Calculated properties

According to PBEsol + Landauer transport, Cu replacing Si at the Σ = 3 (112)[1-10] symmetrical tilt grain boundary in C1 (fluorite) CoSi2 (0.96 solute atoms per nm²) (remark: the same calculation in r2SCAN missed its lab check on pure metals' clean boundaries; may not be converged) has an additional specific resistance due to the solute of 0.050 fΩ m², an ASR (area-specific resistance) of 1.65 fΩ m², an average electron reflection coefficient of 57.4 % and a Landauer–Büttiker conductance per unit area of 0.3480 ×10¹⁵ S/m².
At the PBEsol on rescaled r2SCAN geometries level, B trapped at a vacancy of Mo in MoN (space group Pnma) (remark: not checked against measurements) shows a log10 of the vacancy concentration per host atom required to trap 50% of the B at 100 °C of -39.4, a log10 of the vacancy concentration per host atom required to trap 50% of the B at 400 °C of -21.8 and a log10 of the vacancy concentration per host atom required to trap 50% of the B at 800 °C of -13.6.
At the rev-vdW-DF2 level, atomic Ni adsorbed on Ni-terminated δ-Ni2Si(100) (axes b < a < c) precovered with 15.3 Si per nm² (1.05 nm² cell) (remark: this method missed its lab check on clean surfaces) shows a formation energy relative to Ni(s) of -0.46 eV and a ΔE_ads relative to the clean surface (positive = weaker adsorption) of -0.52 eV.
At the r2SCAN+rVV10 with HSE06 band edges level, Pt_i in cadmium telluride (with chemical potentials relative to the elements of 0 eV for Pt) (remark: a lower state may be missing; not checked against measurements) shows a defect formation energy of the +2 charge state for EF at the valence band edge of 1.08 eV, a defect formation energy of the +1 charge state for EF at the valence band edge of 1.06 eV, a defect formation energy of the 0 charge state for EF at the valence band edge of 1.51 eV and a formation energy with the Fermi level at midgap of 1.51 eV.
At the HSE06-D3(BJ)//r2SCAN+rVV10 level, the ligand transfer F* + Zn(C2H5)2 → C2H5* + ZnF(C2H5), which hands C2H5 to a top Al atom (originally bonded to 2 O and 2 F) on amorphous Al2O3 with 7.2×10¹⁴ F atoms/cm² (1.11 nm² cell) (remark: r2SCAN+rVV10 missed its lab check on barriers; one patch of a glass that a learned potential made; the surface is metastable, as it has a lower form) shows an intrinsic activation energy (relative to the adsorbed reactant) of 0.54 eV, a ΔETS (relative to the separated reactants) of -0.30 eV and a reverse barrier height referenced to the adsorbed products of 0.31 eV.
At the transition-state theory on ωB97M-V//r2SCAN+rVV10 with a CCSD(T) cluster correction level, the reaction SiH4(g) + H* → SiH3* + H2(g) (exchange with a surface group; the molecule's Si atom gives one of its own H atoms to the leaving group, and takes the surface's) at a surface Si atom on 4H-polytype SiC(0001) covered by H (0.98 nm² cell) (remark: not checked against measurements) shows a log₁₀ of the rate of crossing the barrier from the gas, per free site, in s⁻¹, at p = 1 Torr and T = 1100 °C of -2.3, a log₁₀ of the rate of crossing the barrier from the gas, per free site, in s⁻¹, at p = 1 Torr and T = 1350 °C of -0.8 and a log₁₀ of the rate of crossing the barrier from the gas, per free site, in s⁻¹, at p = 1 Torr and T = 1600 °C of 0.3.
At the HSE06-D3(BJ)//r2SCAN+rVV10 level, the etch step (*O)SiF3 + HF(g) → *OH + SiF4(g) (HF breaking the last Si-O back bond; once the site has reacted with 3 HF) on dehydroxylated α-quartz SiO2(0001) with siloxane bridges (1.44 nm² cell) (remark: not checked against measurements) shows a binding energy of the reactant to the surface (negative if bound) of -0.21 eV, an overall reaction energy (isolated reactants to isolated products) of -0.12 eV, an E(separated products) − E(separated reactants) at the best site found of -0.22 eV, a ΔE_rxn from isolated reactants to adsorbed products (before desorption) of -0.42 eV and a desorption energy E_des of the volatile product of 0.30 eV.
At the r2SCAN+rVV10 level, antipolar orthorhombic (Pbca) HfO2 with Y on 6.25% of the cation sites and W on 3.12% of the cation sites (stress-free, one quasi-random Hf29Y2WO64 cell) shows an effective coordination number around Y of 6.9, a mean bond length around Y of 2.262 Å, an effective coordination number around Hf of 6.8, a mean bond length around Hf of 2.133 Å, an effective coordination number around W of 6.6 and a mean bond length around W of 1.982 Å.
According to PBEsol on HSE06 geometries, a nearest-neighbor V_O–Nb_Hf pair in monoclinic hafnium oxide (charge -2, spin 1/2, on the O site with 4 Hf at a mean 2.20 Å, about C1 symmetry, nucleus: O with 3 Hf at 2.03 to 2.15 Å, 3.5 Å from the atom with the most spin) has a ¹⁷O Fermi contact term of -7.43 MHz, a ¹⁷O dipolar hyperfine coupling T (A∥ = a_iso + 2T) of -3.35 MHz, an electric quadrupole interaction constant eQV_zz/h of O-17 of 0.70 MHz and a Voronoi spin population of the atom of 0.033 electrons.
At the DFT (PBEsol) level, the band of the Al-N stretch of NH2 bonded to Al and Hf (2 modes per cell) at the reacting site after the step N-H* + N-Hf(NH2)3* → (N)2Hf(NH2)2* + NH3 (earlier: HfCl4 binds at N-H and loses Cl as HCl, then NH3 replaces the grafted group's Cl with NH2, releasing HCl (three times)) on AlN(10-10) with NH2 and H coadsorbed one per site on all first-layer Al and N atoms respectively (0.9 nm² cell) (remark: the product may have lower forms) shows an intensity-weighted centroid of the harmonic frequencies of 614 cm⁻¹.
At the PBEsol on r2SCAN geometries level, Ni dissolved in niobium disilicide (space group P6_222) (rich limits set by the pure elements or spontaneous vacancies, ignoring other compounds) (remark: the same calculation in r2SCAN missed its lab check) shows an activation energy for Si-vacancy-mediated diffusion at equilibrium under Nb-rich conditions, referenced to the most stable site of 2.63 eV and a Si-rich equilibrium activation enthalpy of diffusion via V_Si, with its most stable site as the zero of energy of 4.35 eV.
According to CCSD(T)//ωB97X-D3(BJ), SiBr3I + HI → SiBr2I2 + HBr (gas-phase protonolysis) has an enthalpy of reaction at 298 K of 8.9 kJ mol⁻¹.